Simulation summary

At the HSE06 level, K2PtF6 (P-3m1) shows a calculated Eg^dir of 4.87 eV, a calculated Eg (with SOC) of 4.67 eV and a calculated smallest direct gap including spin–orbit coupling (SOC) of 4.67 eV.